DFT results

With HSE, we obtain for a complex of carbon substituting for nitrogen and carbon substituting for nitrogen in aluminum nitride (lowest-energy structure taken separately for each charge) (remark: not checked against measurements) a transition level above the valence band top at a hydrostatic volume change of -1.5% (0/-1) of 1.864 eV, a transition level above the valence band top at a hydrostatic volume change of +1.5% (0/-1) of 1.771 eV, a transition level above the valence band top at -2% biaxial strain in the (001) plane (0/-1) of 1.932 eV, a transition level above the valence band top at +2% biaxial strain in the (001) plane (0/-1) of 1.673 eV, a transition level above the valence band top at -1% strain under uniaxial stress along [100] in the most favourable orientation (0/-1) of 1.846 eV and a transition level above the valence band top at +1% strain under uniaxial stress along [100] in the most favourable orientation (0/-1) of 1.797 eV.
With HSE, we obtain for Sn on Zn's site in zinc-blende ZnS [F-43m] (in its lowest form at each charge) (remark: not checked against measurements) a transition level above the valence band top at a hydrostatic volume change of -1.5% (+2/+1) of 1.618 eV, a transition level above the valence band top at a hydrostatic volume change of +1.5% (+2/+1) of 1.622 eV, a transition level above the valence band top at -2% biaxial strain in the (001) plane (+2/+1) of 1.559 eV, a transition level above the valence band top at +2% biaxial strain in the (001) plane (+2/+1) of 1.525 eV, a transition level above the valence band top at -1% strain under uniaxial stress along [110] (+2/+1) of 1.574 eV and a transition level above the valence band top at +1% strain under uniaxial stress along [110] (+2/+1) of 1.591 eV.
With HSE, we obtain for a complex of lutetium substituting for hafnium and the oxygen vacancy in m-hafnium oxide (lowest-energy structure taken separately for each charge) (remark: the supercell may bias an open shell's anisotropy; its two charges lie on unlike sites or axes; not checked against measurements) a transition level above the valence band top at a hydrostatic volume change of -1.5% (+1/0) of 3.898 eV, a transition level above the valence band top at a hydrostatic volume change of +1.5% (+1/0) of 3.939 eV, a transition level above the valence band top at -2% biaxial strain in the (001) plane (+1/0) of 3.944 eV, a transition level above the valence band top at +2% biaxial strain in the (001) plane (+1/0) of 3.941 eV, a transition level above the valence band top at -1% strain under uniaxial stress along [100] (+1/0) of 3.937 eV and a transition level above the valence band top at +1% strain under uniaxial stress along [100] (+1/0) of 3.890 eV.
With HSE, we obtain for a complex of carbon substituting for aluminum and zinc substituting for aluminum in corundum (alumina) (lowest-energy structure taken separately for each charge) (remark: the supercell may bias an open shell's anisotropy; not checked against measurements) a transition level above the valence band top at a hydrostatic volume change of -1.5% (0/-1) of 5.147 eV, a transition level above the valence band top at a hydrostatic volume change of +1.5% (0/-1) of 5.215 eV, a transition level above the valence band top at -2% biaxial strain in the (001) plane (0/-1) of 5.004 eV, a transition level above the valence band top at +2% biaxial strain in the (001) plane (0/-1) of 5.142 eV, a transition level above the valence band top at -1% strain under uniaxial stress along [100] in the most favourable orientation (0/-1) of 5.147 eV and a transition level above the valence band top at +1% strain under uniaxial stress along [100] in the most favourable orientation (0/-1) of 5.182 eV.